{"formula": "Rh_2 supported on α-cristobalite SiO2(101) at a surface NH2 coverage of 4.9 nm⁻²", "case": "unreacted adsorbed state", "xc": "GGA-PBEsol", "remark": "the same calculation in r2SCAN+rVV10 missed its lab check; may include a change of the surface itself; an atom lies within the surface; the surface is metastable, as it has a lower form", "energy of the heaped or upright form relative to the flat-lying form [eV]": 1.55}
{"formula": "GeS2 with an amorphous structure", "case": "reaction Ge-S + H2S → Ge-SH + H-S of one molecule with one Ge-S bond, single 2.15 Å bond picked for low TS energy, attacked Ge 3-fold coordinated by S, leaving S 2-fold coordinated by Ge, bond angle at that S 105°", "xc": "r2SCAN+rVV10", "remark": "barely checked against measurements; a learned potential made the glass; probably about 0.2 eV too low, to judge by coupled cluster on molecules; the attacked bond doesn't fully break", "E(TS) − E(free molecule) − E(empty glass) [eV]": -0.30, "E_act with respect to the molecule's most favorable state next to the bond [eV]": 0.82}
{"formula": "short-circuited Mo(110)/Pca2_1-Hf0.5Zr0.5O2(001)/Mo(110) heterostructure", "case": "8 cation planes thick, ordered alloy, bcc Mo strained to fit the film, single domain, polarization counted from cubic fluorite, with Sn in place of all the outermost cations at its top interface, at the top electrode", "xc": "PBEsol on r2SCAN+rVV10 geometries", "remark": "the same calculation in r2SCAN+rVV10 missed its lab check; an interface reacted; includes any change in the interface's bonding", "change in electron Schottky barrier height on polarization reversal (P away from minus toward the electrode) [eV]": 0.58}
{"formula": "amorphous InGaZnO4 with 6.9 OH per nm²", "case": "band of the bend of OH bonded to two Zn (mixed with the bend of OH bonded to Ga; the higher in wavenumber of 2 such; one mode per cell) at the reacting site before the step O-H* + O-SiH3* → (O)2SiH2* + H2 (earlier: SiH3(NiPr2) binds at O-H and loses NiPr2 as HNiPr2), 1.2 nm² cell", "xc": "GGA-PBEsol", "remark": "not checked against measurements; one small patch, and a learned potential made the glass; rough, from few k-points", "in-plane infrared intensity Ix + Iy per cell [km/mol]": 350}
{"formula": "the reaction MoF6(g) + 3/2 Si2H6(g) → Mo(s) + 3 SiF2(g) + 9/2 H2(g)", "xc": "ωB97M-V with measured sublimation enthalpies", "remark": "this method missed its lab check", "reaction enthalpy at 298 K [eV]": -4.49}
{"formula": "a-In–Ga–Zn–O with cation ratio In:Ga:Zn = 10:1:1", "case": "Zn atom (bonded to 4 O and 1 H; to 4 O without the defect; 1.97 Å from the defect) at an O vacancy holding one H (charge +1; as H on metal; the missing O was bonded to 1 In, 1 Ga and 1 Zn; nearest metals Ga at 1.8 Å, Zn at 2.0 Å, In at 2.2 Å, In at 3.3 Å and In at 3.7 Å)", "xc": "LAK on r2SCAN geometries", "remark": "such values missed their lab check; a learned potential made the glass; the structure isn't a minimum in HSE06", "⁶⁷Zn C_Q [MHz]": 29.6}
{"formula": "the reaction SiH2I2* → SiH2I* + I* on Co/Si-terminated CoSi(100) precovered with 1.9 (Cp) per nm²", "case": "1.56 nm² cell", "xc": "rev-vdW-DF2", "remark": "this method missed its lab check on clean surfaces' barriers; the barrier may be too high, as the path starts above the reactants' lowest state; the clean surface's cell may differ in width", "change in apparent activation energy relative to the clean surface, both measured from the gas phase [eV]": 0.56}
{"formula": "rutile TiO2", "case": "substitutional Ru impurity at the Ti site, charge +3, spin 1/2, about Cs symmetry, nucleus: O with 3 Ti at 1.88 to 1.99 Å, 5.45 Å from the atom with the most spin, mean of 4 alike", "xc": "PBEsol on HSE06 geometries", "isotropic hyperfine parameter a for ¹⁷O [MHz]": -2.27, "¹⁷O anisotropic HFCC A_aniso (A∥ = A_iso + 2A_aniso) [MHz]": -0.21, "oxygen-17 quadrupole coupling constant (QCC) [MHz]": 1.07, "net unpaired spin inside the atomic Voronoi polyhedron [electrons]": 0.001}
{"formula": "rearranged form of amorphous HfO2 with F, then modified (added HF: 5.0 per nm²)", "case": "recoil ejection of H from the surface, T = 0 K, cell area A = 1.19 nm², E_recoil = 6.498 eV, outward and ⊥ surface, H bound to 1 surface F, height −2.36 Å relative to the topmost atom, single trajectory", "xc": "r2SCAN molecular dynamics", "remark": "a learned potential made the glass", "strongest attractive force pulling the hydrogen atom back towards the surface [eV/Å]": 4.80, "vertical distance risen by H at the point of strongest force [Å]": 0.98, "ejection angle from the surface normal as the H clears the surface [°]": 38, "E_kin,∥(H) on clearing the surface [eV]": 0.09, "lattice kinetic energy as the departing H atom clears the slab [eV]": 0.69, "maximum substrate atom displacement at the moment of H escape [Å]": 0.25}
{"formula": "InN (space group P63mc) with 1.39% O occupancy of the N sites (4.5×10²⁰ O atoms per cm³)", "case": "non-SOC calculation, ordered array of neutral impurities, host at its undoped r2SCAN lattice constants", "xc": "TASK on r2SCAN geometries", "remark": "not checked against measurements", "EF − E_CBM [eV]": 1.172}
{"formula": "wet-chemical oxidation of the Ge–Ge bond in the germanium model GeH2(GeH3)-GeH3 with aqueous Br2 as the oxidant", "case": "one-step oxidation, [etchant] = 1 M, 3 extra explicit H2O", "xc": "r2SCAN-D4/SMD//B3LYP-D4", "remark": "this method missed its lab check; the change with temperature is unreliable; ωB97M-V's barriers for Ge and SiGe are far above those from measured etch rates", "log10 of the reaction rate per bond in 1/s from the Eyring equation at 80 °C with 1 M etchant": 2.3}
{"formula": "aqueous cleavage of the Si-Si bond of Si(OH)F-Si on an edge of a ten-atom silicon cage capped with H, as on a (100) face (a cluster model of silicon), by water (helped by H3PO4)", "case": "3 additional explicit H₂O, etchant at 1 mol L⁻¹, associative reaction path", "xc": "PBE0-D3(BJ)/SMD//B3LYP-D4", "remark": "this method missed its lab check; in ωB97M-V/SMD it lies below a neighboring minimum, so is no barrier from that side", "free energy of TS1 (Si–O formation with H transfer) relative to the isolated reactants at 25 °C [kJ/mol]": 70.1}